Simulation summary

Si: silicon with 2 N and 1 H added, in charge state +1, structure 7f8d68 by PBEsol => total energy change from the initial state -0.15 eV